According to PW6B95-D3(BJ)//ωB97X-D3(BJ), gas-phase ligand exchange between Cu(acac)2 and Al(C2H5)3 to give Cu(C2H5)(acac) and Al(C2H5)2(acac) (acac: acetylacetonate) (remark: not checked against measurements; a far lower saddle may exist) has a doublet-path TS enthalpy at 298 K, elementary step 2 of 2, from separated reactants of -82.6 kJ/mol.

According to PW6B95-D3(BJ)//ωB97X-D3(BJ), the gas-phase ligand exchange Ir(CH2CHCHCH2)Cp + Al(CH3)3 → Ir(CH2CHCHCH2)(CH3) + Al(CH3)2Cp (remark: not checked against measurements) has a 298 K enthalpy of the transition structure for elementary step 2 of 2 on the singlet PES relative to infinitely separated reactants of 75.9 kJ/mol.

According to ωB97M-V//ωB97X-D3(BJ), the gas-phase protolysis Ir(hfac)(CO)2 + HI → IrI(CO)2 + Hhfac (Hhfac: hexafluoroacetylacetone (enol), hfac: hexafluoroacetylacetonate) (remark: this method missed its lab check on activation energies; a far lower saddle may exist) has a 298 K enthalpy of the transition structure for elementary step 2 of 2 on the singlet PES relative to infinitely separated reactants of 20.7 kJ/mol.

At the PW6B95-D3(BJ)//ωB97X-D3(BJ) level, the gas-phase reaction CpMo(CO)2(CH2CHCH2) + BCl3 → CpMo(CO)2Cl + BCl2CH2CHCH2 (remark: not checked against measurements) shows a 298 K enthalpy of the transition structure for elementary step 1 of 2 on the singlet PES relative to infinitely separated reactants of 52.8 kJ/mol.

According to PW6B95-D3(BJ)//ωB97X-D3(BJ), the gas-phase ligand exchange Ta((CH3)3CN)(N(CH3)2)3 + BH3 → TaH((CH3)3CN)(N(CH3)2)2 + BH2N(CH3)2 (remark: not checked against measurements) has a 298 K enthalpy of the transition structure for elementary step 2 of 2 on the singlet PES relative to infinitely separated reactants of -89.7 kJ/mol.

According to r²SCAN-D4//ωB97X-D3(BJ), the gas-phase reaction Ru(C2H5)Cp(CO)2 + HOSiH2OSiH2OH → Ru(OSiH2OSiH2OH)Cp(CO)2 + C2H6 (path: proton relay through the neighboring OH; second reactant: a molecular model of a pair of neighbouring silanols; surface modeled: silica) (remark: not checked against measurements; DFT didn't confirm the whole path; the direct proton transfer may be lower) has a 298 K enthalpy of the transition structure for elementary step 1 of 2 on the singlet PES relative to infinitely separated reactants of 111.2 kJ/mol.

At the r²SCAN-D4//ωB97X-D3(BJ) level, the gas-phase formation of Ir(SiHCl2)Cl2 and HCl from IrCl3 and SiH2Cl2 by silylation (remark: not checked against measurements; strong spin-orbit coupling is left out) shows an enthalpy of the transition state at 298 K relative to the separated reactants for step 1 of 2 on the triplet pathway of -110.2 kJ/mol.

According to r²SCAN-D4//ωB97X-D3(BJ), the gas-phase ligand exchange between Hf(N(CH3)2)4 and SiH2Cl2 yielding Hf(N(CH3)2)3(SiHCl2) and HN(CH3)2 (remark: not checked against measurements; part of the path wasn't followed, so the barrier may be higher) has a 298 K enthalpy of the transition structure for elementary step 2 of 2 on the singlet PES relative to infinitely separated reactants of 44.4 kJ/mol.

According to PW6B95-D3(BJ)//ωB97X-D3(BJ), the gas-phase insertion VOCl3 + SiCl2 → VO(SiCl3)Cl2 (remark: the same calculation in ωB97M-V missed its lab check on activation energies; part of the path wasn't followed, so the barrier may be higher) has an enthalpy change from the separated reactants to the singlet activated complex at 298 K of -6.1 kJ/mol.

At the PBE0-D3(BJ)//ωB97X-D3(BJ) level, the gas-phase insertion MoHCp(CO)3 + SiF2 → Mo(SiHF2)Cp(CO)3 (remark: the same calculation in ωB97M-V missed its lab check on activation energies; part of the path wasn't followed, so the barrier may be higher) shows an enthalpy change from the separated reactants to the singlet activated complex at 298 K of 78.6 kJ/mol.

According to r²SCAN-D4//ωB97X-D3(BJ), the gas-phase ligand exchange Pt(CH3)3Cp + AlCl3 → Pt(CH3)3Cl + AlCpCl2 (remark: not checked against measurements) has a 298 K enthalpy of the transition structure for elementary step 1 of 2 on the singlet PES relative to infinitely separated reactants of -25.1 kJ/mol.

At the PW6B95-D3(BJ)//ωB97X-D3(BJ) level, the gas-phase oxidative-addition pathway from RhCl(CO) + SiHCl3 to RhH(SiCl3)Cl(CO) (remark: the same calculation in ωB97M-V missed its lab check on activation energies) shows an enthalpy of the transition state at 298 K relative to the separated reactants for step 2 of 2 on the triplet pathway of 52.4 kJ/mol.

At the PW6B95-D3(BJ)//ωB97X-D3(BJ) level, the gas-phase reaction MoH2Cp2 + Si(CH3)(OSiH3)3 → MoH2(CH3)Cp + Si(OSiH3)3(cyclo[CHCHCHCHCH]) (second reactant: a molecular model of a methyl; surface modeled: a low-k organosilicate) (remark: not checked against measurements) shows a 298 K enthalpy of the transition structure for elementary step 2 of 2 on the singlet PES relative to infinitely separated reactants of 290.3 kJ/mol.

According to CCSD(T)//ωB97X-D3(BJ), the gas-phase protolysis Ta(CH3)3Cl2 + N2H4 → Ta(NH2NH)(CH3)3Cl + HCl (remark: the same calculation in ωB97M-V missed its lab check on activation energies; one step's saddle wasn't found in DFT; its basis overbinds saddles with such heavy atoms, so the barrier is probably too low) has a 298 K enthalpy of the transition structure for elementary step 2 of 2 on the singlet PES relative to infinitely separated reactants of -7.6 kJ/mol.

At the ωB97M-V//ωB97X-D3(BJ) level, the gas-phase addition pathway from CrO2Cl2 + NH3 to Cr(NH2O)(OH)Cl2 (remark: not checked against measurements; part of the path wasn't followed, so the barrier may be higher) shows an enthalpy of the transition state at 298 K relative to the separated reactants for step 1 of 2 on the triplet pathway of 84.6 kJ/mol.

At the ωB97M-V//ωB97X-D3(BJ) level, the gas-phase ligand-exchange reaction TaBr5 + BCl3 → TaBr4Cl + BBrCl2 (remark: not checked against measurements) shows a 298 K enthalpy of the transition structure for elementary step 1 of 2 on the singlet PES relative to infinitely separated reactants of 1.3 kJ/mol.

At the PBE0-D3(BJ)//ωB97X-D3(BJ) level, the gas-phase reaction W(NH2)2Cl4 + NH3 → W(NH2)3Cl3 + HCl (remark: the same calculation in ωB97M-V missed its lab check on activation energies) shows a 298 K enthalpy of the transition structure for elementary step 2 of 2 on the singlet PES relative to infinitely separated reactants of -3.8 kJ/mol.

According to PBE0-D3(BJ)//ωB97X-D3(BJ), the gas-phase ligand exchange ZrCl4 + BBr3 → ZrBrCl3 + BBr2Cl (remark: not checked against measurements) has a 298 K enthalpy of the transition structure for elementary step 2 of 2 on the singlet PES relative to infinitely separated reactants of -9.2 kJ/mol.

According to CCSD(T)//ωB97X-D3(BJ), the gas-phase ligand-exchange reaction SnCl2 + SiF4 → SnClF + SiClF3 (remark: not checked against measurements; its basis overbinds saddles with such heavy atoms, so the barrier is probably too low) has a 298 K enthalpy of the transition structure for elementary step 2 of 2 on the singlet PES relative to infinitely separated reactants of 71.4 kJ/mol.

At the PBE0-D3(BJ)//ωB97X-D3(BJ) level, the gas-phase protolysis Ru(C2H5)Cp(CO)2 + CH3OH → Ru(CH3O)Cp(CO)2 + C2H6 (remark: the same calculation in ωB97M-V missed its lab check on activation energies; part of the path wasn't followed, so the barrier may be higher) shows a 298 K enthalpy of the transition structure for elementary step 2 of 2 on the singlet PES relative to infinitely separated reactants of 66.3 kJ/mol.

According to r²SCAN-D4//ωB97X-D3(BJ), the gas-phase metathesis of Nb(CH3O)5 with SiH3N(CH3)2 to form Nb(N(CH3)2)(CH3O)4 and SiH3OCH3 (remark: not checked against measurements) has a 298 K enthalpy of the transition structure for elementary step 2 of 2 on the singlet PES relative to infinitely separated reactants of -4.3 kJ/mol.